## D019 Ti$_3$Sn (10$\bar{1}$0) surface, 5.1 Å film
DFT (r2SCAN) results
surface energy: 1.64 J/m²

## orthorhombic CaCu$_2$O$_3$ (Pmmn), $\mathrm{Cl_{O}}$ center (4-fold site), 1 in 24
DFT (r2SCAN) results
remark: doubtful: two programs disagree under PBEsol
lattice constant a: 4.208 Å
lattice constant b: 10.07 Å

## tetragonal Cd$_3$La$_4$Ge (P4/mmm)
DFT (r2SCAN) results
density of states within about 0.4 eV of the Fermi level: 0.903 states/eV per atom

## MgSnO3 (R3c)
TASK results
calculated smallest direct gap: 4.288 eV

## trigonal Hf$_4$S$_4$SeTe$_3$ (P3m1), $\mathrm{La_{Hf}}$ center (next to 3 S and 3 Se), 1 in 12
r2SCAN+D3(BJ) results
lattice constant a: 3.798 Å
lattice constant c: 24.84 Å
mean distance from the doped site to its 6 nearest neighbours: 2.921 Å
change in volume per atom: 0.932 %

## tetragonal U$_2$RuGa$_8$ (P4/mmm)
DFT (r2SCAN) results
remark: not the ground state
density of states within about 0.4 eV of the Fermi level: 0.545 states/eV per atom
spin polarisation near the Fermi level: 19.32 %
largest spin moment on one atom: 2.185 μB

## monoclinic Ag$_7$AuAlGeSb (Cm)
PET-OMAD-S (machine-learned potential) results
volume: 17.3 Å³ per atom

## V2W2B3C (Cm)
SCAN results
remark: doubtful: it includes the strain energy of another functional's geometry
energy of formation: -0.38 eV per atom

## YRh2As2 (P4/nmm)
DFT (r2SCAN) results
lattice constant a: 4.212 Å
lattice constant c: 9.934 Å

## Cs2AsF5 (I4mm), (100) surface, 13.2 Å film
hybrid DFT (HSE06) results
calculated smallest direct gap: 5.958 eV

## ZrCu2Zn (Fm-3m), (110) surface, 6.5 Å film
r2SCAN+D3(BJ) results
surface energy: 2.22 J/m²

## BaClBr (Pnma), neutral Ba vacancy, 24-atom cell, from the pure elements
DFT (r2SCAN) results
defect formation energy: 8.79 eV